Task: estimate the DFT-r2SCAN result for w-Al0.67Sc0.33N:B with B at 8.33% of cation sites ((0001) film at -3% biaxial strain, one quasi-random Al28Sc16B4N48 cell, lowest unconstrained path found for polarization reversal in 48 formula units) (remark: not checked against measurements).
Answer: barrier height for polarization switching 35.8 meV per formula unit

Q: What does DFT-r2SCAN give for Cl solute at the Σ13 (431)/[-111] symmetrical tilt grain boundary of bcc Mo (one solute atom per 1.01 nm²) (remark: only its sign was checked against measurements)?
A: The ΔW_sep per solute atom (Rice-Wang), as-cleaved solute site, negative for embrittlement is -4.46 eV and the change in work of separation per area, solute retained at the site exposed by cleavage is -0.71 J m⁻².

Task: estimate the transition-state theory on HSE06-D3(BJ)//r2SCAN+rVV10 (no better than guessing on published processes) result for the initial uptake of tricarbonyl(2,3-dimethylbutadiene)ruthenium with no inhibitor on Si(100)-(2×1), with one Cl on each dimer atom versus methylated amorphous SiO2 (a model of SiOCH), with 2.8 Si-CH3 and 1.4 OH per nm² (precursor at 10 Pa) (remark: r2SCAN+rVV10 missed its lab check on sticking probabilities; first steps on ideal surfaces, not a film's selectivity; one patch of a glass that a learned potential made; the limits are for a further step that takes 1 s or no time; the slab may have a lower form; this approach missed its lab check on selectivity; uptake on Cl-terminated Si may be too low; uptake on SiOCH may be too low).
Answer: lower limit on log10 of the uptake rate on Cl-terminated Si normalized to that on SiOCH at 250 °C -4.7, lower limit on log10 of the uptake rate on Cl-terminated Si normalized to that on SiOCH at 350 °C -3.5, log₁₀ of the Cl-terminated Si to SiOCH uptake-rate ratio at 250 °C (upper limit) -2.5 and log₁₀ of the Cl-terminated Si to SiOCH uptake-rate ratio at 350 °C (upper limit) -0.6

Task: estimate the rev-vdW-DF2 result for the reaction Co(CO)4(g) + SiH3CH3(g) → CoSi(s) + 4 CO(g) + 3/2 H2(g) + CH3(g) (remark: this method missed its lab check, putting depositions too far uphill).
Answer: ΔEel for the reaction 3.18 eV, ΔG_rxn (200 °C, each gas at 1 bar) 0.13 eV, ΔG_rxn (300 °C, each gas at 1 bar) -0.44 eV and ΔG_rxn (400 °C, each gas at 1 bar) -1.00 eV